Simulation summary

| formula | symmetry | method | result |
|---|---|---|---|
| Mg2CuK3Cl9 | C2/m, #12 | DFT (r2SCAN) | spacing between the uppermost valence band and the next one of like spin 0.34 eV |
| BiICl2 | C2/m | hybrid DFT (HSE06) | computed smallest direct gap 3.41 eV; computed band-gap energy (incl. SOC) 2.26 eV; computed SOC-corrected minimum direct gap 2.35 eV |
| ScPd2Al3 | P6/mmm | DFT (r2SCAN) | Sc 3d partial density of states at the Fermi level per eV per Sc atom 0.69; Pd 4d partial density of states at the Fermi level per eV per Pd atom 0.21; Al 3p partial density of states at the Fermi level per eV per Al atom 0.33 |
| Ta2Pt3Se8 | Pbam | DFT (r2SCAN) | elastic constant C44 7.8 GPa; elastic constant C55 13.1 GPa; elastic constant C66 29.9 GPa |
| Y2AgSn | P21/m | DFT (r2SCAN) | ⟨V_Bader⟩(Y) 18.4 Å^3; ⟨V_Bader⟩(Ag) 30.5 Å^3; ⟨V_Bader⟩(Sn) 37.9 Å^3 |
| Ga4AgPtY2 | Amm2, #38 | DFT (r2SCAN) | plasma energy ħω_p 3.33 eV; rms electron group velocity at EF 5.39 ×10⁵ m/s; bulk resistivity × electron mean free path 26.1 ×10⁻¹⁶ Ω m²; lowest plasma frequency ωp 2.70 eV; maximum plasma energy ħω_p 3.70 eV; resistivity scaling figure of merit ρλ for the best axis 20.8 ×10⁻¹⁶ Ω m² |
| CeBaLiS3 | Cmcm, #63 | r2SCAN+rVV10 | E_hull 0.0 meV/atom; E_coh per atom 5.13 eV atom⁻¹; density 4.20 g/cm³ |
| RuAgO4 | P-1, #2 | DFT (r2SCAN) | occupation n_4d per Ag atom 9.6; barycentre of the filled part of the Ag 4d band referenced to the valence band edge Ev -2.59 eV; occupation n_4d per Ru atom 5.6; barycentre of the filled part of the Ru 4d band referenced to the valence band edge Ev -4.72 eV; occupation n_2p per O atom 4.6; barycentre of the filled part of the O 2p band referenced to the valence band edge Ev -4.38 eV |